First-principles data

Within PBE0-D3(BJ)//ωB97X-D3(BJ), the gas-phase dissociative electron attachment e⁻ + GeMe2(vinyl) → GeMe2⁻ + C2H3 (remark: not checked against measurements) is found to have a reaction threshold energy from thermochemistry at 0 K of 1.94 eV.
Within a mean-field microkinetic model on RPBE//rev-vdW-DF2 (worse than guessing on published processes), thermal AB-cycle ALD of TaSi2 (A = TaF5, B = SiH3CH3) on Si-terminated TaSi2(10-12) (doses: 10 Pa for 2 s then 100 Pa for 10 s, with 5 s purges) (remark: this model missed its lab check; some by-products' volatility is assumed; saturation is unsure, as dense layers rebuild the surface; no growth of TaSi2, with solid SiC favoured; that may be false, as this functional puts deposition too far uphill) is found to have a net per-cycle Si growth at 300 °C of 0.00 atoms/nm², a net per-cycle Ta growth at 300 °C of 0.00 atoms/nm², a net per-cycle Si growth at 400 °C of 0.00 atoms/nm² and a net per-cycle Ta growth at 400 °C of 0.00 atoms/nm².
Within r²SCAN+rVV10, Ce-doped polar orthorhombic HfO2 (Pca2₁) with Ce on 6.25% of cation sites ((001) film at -2% biaxial strain, one quasi-random Hf30Ce2O64 cell) is found to have a unit-cell volume per cation site of 32.73 Å³, a ⟨δ_polar⟩ of the anions from fluorite sites of 0.291 Å and a (σ_xx + σ_yy)/2 with z along the plane normal, tensile positive of -10.2 GPa.
the product complex of the gas-phase protolysis Rh(EtCp)(CO)2 + HI → RhI(CO)2 + EtCpH (singlet; EtCpH: 1-ethylcyclopentadiene) was studied in ωB97X-D3(BJ), where its molar entropy at 298 K and 1 bar referenced to the isolated reactants equals -142.9 J/(mol K) and its Σq_Hirshfeld (atoms of reactant 1) equals 0.24 e.
dissociative electron capture by gaseous SbOF to give SbO + F⁻ was studied in r²SCAN-D4//ωB97X-D3(BJ) (remark: not checked against measurements), where its reaction threshold energy from thermochemistry at 0 K equals 1.41 eV.
The Ge–vacancy complex (Ge_Ga–v_Ga) in beta-gallium oxide (C2/m) (charge -1, spin 1/2, on the Ga site with 4 O at a mean 1.84 Å and the Ga site with 4 O at a mean 1.84 Å, about Cs symmetry, nucleus: Ga with 4 O at 1.83 to 1.87 Å, 4.14 Å from the atom with the most spin, mean of 2 alike) was studied in DD-PBE0 on HSE06 geometries (remark: this charge is never the stable one), where its spin density integrated over the atom's Voronoi cell equals 0.000 electrons.
The reaction O-H* + Mo(NtBu)2(NMe2)2 → O-Mo(NtBu)2(NMe2)* + HNMe2 (Mo(NtBu)2(NMe2)2 = bis(tert-butylimido)bis(dimethylamido)molybdenum) at a full inhibitor layer of ethanol (bound by EtOH + OH* → C2H5O* + H2O; 5.4 per nm²) on amorphous Al2O3 with 7.2×10¹⁴ OH/cm² (1.11 nm² cell, gas at 10 Pa) was studied in transition-state theory on optB88-vdW//r²SCAN+rVV10 (remark: not checked against measurements; a surface atom is drawn up, over an unknown barrier; an unconfirmed saddle; crowded by its periodic images; one patch of a glass that a learned potential made; the slab has a lower form; with estimated vibrations), where its log10(k/s⁻¹) from the adsorbed state at 250 °C equals -15.4.
The reaction P-O + H2 → P-H + H-O of one molecule with one P-O bond in phosphorus-doped oxide (PSG) with 1 P per 8 Si (Si32P4O74 cell) (at one 1.55 Å bond picked for a low transition state, with the attacked P bonded to 4 O, and the leaving O to 1 P and 1 Si at an angle of 147° to the bond) was studied in transition-state theory on r²SCAN+rVV10 (remark: not checked against measurements; the glass is a bond-switching model; the highest of 2 saddles; the H passes by way of another atom; a higher saddle may lie on the way; no tunnelling or back reaction), where its log10 of the frequency factor in s⁻¹ at 900 °C, zero-point term included equals 11.3.
Within PBEsol, α-MoSi2 (I4/mmm) (remark: not checked against measurements) is found to have a squared Drude plasma frequency (ħω_p)² along a of 4.95 eV² and a ħ²ω_p² (Drude, E ∥ c) of 7.73 eV².
iridium (Ir) (Fm-3m) (under a constant hydrostatic tension of 2 GPa, in tension along [111], other stresses relaxed, stress and strain counted from the hydrostatic state) was studied in r²SCAN (remark: past the first instability in r2SCAN), where its lateral strain normal to both the tensile axis and [1-10] at 7.5% elongation equals -1.2 %, its lateral strain normal to both the tensile axis and [1-10] at 10% elongation equals -1.5 %, its lateral strain normal to both the tensile axis and [1-10] at 12.5% elongation equals -1.8 %, its lateral strain normal to both the tensile axis and [1-10] at 15% elongation equals -2.2 %, its lateral strain normal to both the tensile axis and [1-10] at 17.5% elongation equals -2.5 % and its lateral strain normal to both the tensile axis and [1-10] at 20% elongation equals -2.8 %.
Within a collision-limit estimate on r²SCAN-D4//PBE0-D3(BJ), the gas-phase reaction Zn(MeCp)2 → Zn(MeCp) + MeCp (remark: not checked against measurements) is found to have an upper-bound log10 k(p→∞) at 200 °C, with k in s⁻¹ of -5.3, an upper-bound log10 k(p→∞) at 300 °C, with k in s⁻¹ of -0.8 and an upper-bound log10 k(p→∞) at 400 °C, with k in s⁻¹ of 2.3.
CH4 adsorbed at the bare (001) face of monoclinic HfO2 (coverage 0.95 per nm², intact) was studied in r²SCAN+rVV10 (remark: the surface is metastable, as it has a lower form), where its adsorption energy E_ads (negative = exothermic) equals -0.29 eV.
Within ωB97M-V without VV10//ωB97X-D3(BJ), gaseous TaCl4(NMe2) (name: tetrachloro(dimethylamido)tantalum) is found to have a permanent dipole moment of 4.49 D.
Within transition-state theory on optB88-vdW//r²SCAN+rVV10, (3-aminopropyl)triethoxysilane adsorbed on methylated a-SiO2 slab modeling SiOCH, bearing 2.8 Si-CH3 groups and 1.4 OH groups per nm² (1.45 nm² cell) (remark: not checked against measurements; one patch of a glass that a learned potential made; the slab may have a lower form) is found to have a k_B T² d ln k_des/dT for molecular desorption at 250 °C of 1.53 eV, a log10(k_des/s⁻¹) for molecular desorption at 150 °C of 2.7, a log10(k_des/s⁻¹) for molecular desorption at 250 °C of 6.2, a log10(k_des/s⁻¹) for molecular desorption at 350 °C of 8.5 and a log10(k_des/s⁻¹) for molecular desorption at 450 °C of 10.2.
A Ni interstitial (Ni_i) in molybdenum mononitride (MoN) (Pnma) was studied in optB86b-vdW on r²SCAN geometries (remark: not checked against measurements; the perfect host can distort, which makes this less sure), where its heat of solution of Ni from bulk nickel equals 4.44 eV.
Cu self-diffusion along the Σ17 (410)[001] symmetric tilt grain boundary in fcc Cu was studied in r²SCAN (remark: this method missed its lab check), where its diffusion activation energy along [001], including any defect formation equals 0.42 eV and its diffusion activation energy along [1-40], including any defect formation equals 1.09 eV.
Within r²SCAN, an O atom (bonded to 1 In, 1 Ga and 1 Zn; 3.47 Å from the defect) at interstitial H (charge +1; as a hydroxyl; nearest metals Ga at 2.3 Å, Zn at 2.5 Å, Zn at 2.6 Å, Ga at 2.6 Å and Zn at 2.8 Å) in melt-quenched amorphous InGaZnO4 (quench rate 270 K/ps) (remark: not checked against measurements; a learned potential made the glass; includes a lasting rearrangement of the glass; without the cell's charged background, about 0.2 eV higher per unit of positive charge; with the core hole its sign may differ) is found to have an initial-state O 1s binding energy relative to the average for oxygen in the defect-free film of -0.78 eV and a defect-induced initial-state shift in the O 1s binding energy of the same atom of -0.04 eV.
the reaction Al(iPr-amd)I* → Al(iPr-amd)* + I* on Al/Ni-terminated NiAl(110) (iPr-amd: N,N'-diisopropylacetamidinate) was studied in harmonic transition-state theory on rev-vdW-DF2 (remark: this method missed its lab check on barriers), where its log10(k_rev/s⁻¹) at 300 °C, per site at unit coverages equals 10.1.
Within r²SCAN, an H atom (neighbours In at 1.78 Å (which has 4 O), Zn at 1.88 Å (4 O); nearest O at 2.52 and 2.63 Å) at an O vacancy holding one H (charge -1; as H on metal; the missing O was bonded to 3 In and 1 Zn; nearest metals In at 2.0 Å, In at 2.1 Å, Zn at 2.3 Å, In at 2.5 Å and Zn at 3.3 Å) in In-Ga-Zn oxide (amorphous, 2:1:1 metal atomic ratio) (remark: such values missed their lab check, which had only other elements; a learned potential made the glass; it may ionize in a larger cell; metals trap two of the electrons, and in HSE06 such forms are almost never as stable as charge +1; includes a lasting rearrangement of the glass) is found to have a C_Q (e²qQ/h) of ²H of 0.053 MHz and a quadrupolar asymmetry of 0.27.
Within DD-RSH-CAM, a W dopant on an Al site (W_Al) in aluminum antimonide (AlSb) (F-43m) is found to have a no-phonon line energy for electron trapping by the defect in charge state +1 of 1.03 eV.
breaking of the Mo–O bond in the MoO3 model compound MoO2(OH)-OMoO2OH by the HO2⁻ ion (its O–O bond remaining unbroken) under aqueous conditions (3 further explicit waters, etchant at 1 mol/L, a path on which the metal first binds the new group) was studied in ωB97M-V/SMD//B3LYP-D4 (remark: this method missed its lab check; includes the metal's uptake of water; the metal may hold too few waters; forms with a further bridge, which can be much lower, were left out), where its electronic energy of the reactant complex relative to the isolated reactants equals -163.3 kJ mol⁻¹, its electronic energy of INT1 (scissile bond intact, new group other than water bound to the metal) relative to the isolated reactants equals -159.8 kJ mol⁻¹, its relative electronic energy of TS2 (H transfer, separated reactants as zero) equals -139.0 kJ mol⁻¹, its second-intermediate electronic energy (bond not yet cleaved, incoming non-water group coordinated to the metal, zero at infinitely separated reactants) equals -182.2 kJ mol⁻¹ and its relative electronic energy of the product complex (separated reactants set to zero) equals -151.2 kJ mol⁻¹.
The reaction WF4* → WF3* + F* (further dissociation; following WF6 → WF5* + F* and then WF5* → WF4* + F*; the grafted W is bonded to four Mo of the surface) on bare Mo(110) (1.12 nm² cell) was studied in RPBE//r²SCAN+rVV10 (remark: not checked against measurements), where its ΔE_rxn equals 0.35 eV and its ΔE_rxn, product at the best site found equals -0.05 eV.
Within r²SCAN on r²SCAN+rVV10 geometries, the reaction Si-O + HBr → Si-Br + H-O of one molecule with one Si-O bond in Si32C16O48H32 model of organosilicate glass (SiCOH) in which one bridge in four is CH2 (at one 1.62 Å bond picked as typical, with the attacked Si bonded to 4 O, and the leaving O to 2 Si at an angle of 136° to the bond) (remark: barely checked against measurements; the glass is a bond-switching model; probably about 0.2 eV too low, to judge by coupled cluster on molecules; the attacked bond doesn't fully break) is found to have a ΔE‡ (relative to the separated gas molecule and glass) of 1.72 eV and an E_act with respect to the molecule's most favorable state next to the bond of 1.07 eV.
An O atom (neighbours Zn at 1.95 Å (which has 4 O), Zn at 1.97 Å (4 O), In at 2.03 Å (5 O); 2.95 Å from the defect) at an O vacancy holding one H (charge -1; as H on metal; the missing O was bonded to 1 In, 1 Ga and 1 Zn; nearest metals Ga at 1.6 Å, In at 2.2 Å, Zn at 2.9 Å, In at 3.3 Å and In at 3.5 Å) in In-Ga-Zn oxide (amorphous, 5:1:6 metal atomic ratio) was studied in r²SCAN (remark: not checked against measurements; a learned potential made the glass; it may ionize in a larger cell; metals trap two of the electrons, and in HSE06 such forms are almost never as stable as charge +1; without the cell's charged background, about 0.2 eV higher per unit of positive charge; with the core hole its sign may differ), where its initial-state O 1s binding energy relative to the average for oxygen in the defect-free film equals -0.53 eV and its defect-induced initial-state shift in the O 1s binding energy of the same atom equals -0.72 eV.
the aqueous cleavage of the Si-C bond of Si(OSiH3)3-CH3 (a cluster model of a low-k organosilicate) by HF (3 further explicit waters, etchant at 1 mol/L, direct path with no adduct) was studied in PBE0-D3(BJ)/SMD//B3LYP-D4 (remark: this method missed its lab check; the change with temperature is unreliable), where its log10 of the Eyring rate constant per bond (s⁻¹) at 80 °C and 1 M etchant equals -14.8.
the gas-phase reaction Hf(CH3)2Cp2 + SiF(OSiH3)3 → Hf(CH3)Cp2F + Si(CH3)(OSiH3)3 (second reactant: a molecular model of a fluoride; surface modeled: silica) was studied in PBE0-D3(BJ)//ωB97X-D3(BJ) (remark: not checked against measurements), where its enthalpy of reaction at 298 K equals -74.8 kJ mol⁻¹.
dissociative electron capture by gaseous SiF4 to give SiF3 + F⁻ was studied in PBE0-D3(BJ)//ωB97X-D3(BJ) (remark: not checked against measurements), where its reaction threshold energy from thermochemistry at 0 K equals 3.52 eV.
the reaction CH2NH* → CH2* + NH* on Ni/Si-terminated NiSi(010) (axes b < a < c) was studied in optB88-vdW//rev-vdW-DF2 (remark: not checked against measurements), where its energy of reaction with all species adsorbed separately equals -0.58 eV.
Within r²SCAN+rVV10, the reaction B-N + H2 → B-H + H-N of one molecule with one B-N bond in amorphous SiBCN with 8% H (modelled as Si28B24N54C8H10) (at one 1.55 Å bond picked for a low transition state, with the attacked B bonded to 3 N, and the leaving N to 2 B and 1 Si at angles of 105° and 118° to the bond) (remark: this method missed its lab check on reaction energies; the glass is a bond-switching model; this glass's gap and easiest reactions may be those of defects) is found to have a reaction free energy ΔG (T = 25 °C, p = 1 bar for each gas) of -0.56 eV, a reaction free energy ΔG (T = 400 °C, p = 1 bar for each gas) of -0.05 eV and a reaction free energy ΔG (T = 900 °C, p = 1 bar for each gas) of 0.66 eV.
The reaction N-H* + GeH4 → N-GeH3* + H2 on amorphous Si3N4 with surface densities of 4.3 NH2 and 4.3 NH per nm² (1.16 nm² cell) was studied in r²SCAN+rVV10 (remark: this method missed its lab check on barriers; its edge-sharing tetrahedra may be unusually reactive; one patch of a glass that a learned potential made; the slab has a lower form), where its transition-state energy relative to the adsorbed state equals 1.97 eV and its transition-state level, with the zero of energy at the separated reactants equals 1.64 eV.
Ga on the N site (Ga_N) in wurtzite gallium nitride (net spin 3 μB at charge +1 and 2 μB at charge 0) was studied in HSE06 + one-dimensional multiphonon theory (remark: from an extrapolated curve; other routes probably dominate; such values missed their lab check badly, and real capture can be far faster), where its direct MPE electron capture cross section at 300 K (initial charge +1) equals 2.2e-17 cm², its direct MPE electron capture cross section at 150 K (initial charge +1) equals 2.5e-17 cm², its direct MPE electron capture cross section at 450 K (initial charge +1) equals 2.4e-17 cm², its electron capture coefficient C_n at 300 K by direct multiphonon capture, initial charge state +1 equals 5.8e-10 cm³/s and its local Arrhenius activation energy of the electron-capture cross-section σ_n at about 300 K, trap charge +1 before capture equals 0.00 eV.
an isolated Sb⁰–Tl⁰ atom pair (lowest electronic state found, the interaction energy over the bare nuclei's repulsion) was studied in scalar-relativistic r²SCAN (remark: not checked against measurements), where its interatomic screening function at 0.9 Å separation equals 0.00848, its interatomic screening function at 1 Å separation equals 0.00599 and its interatomic screening function at 1.1 Å separation equals 0.00420.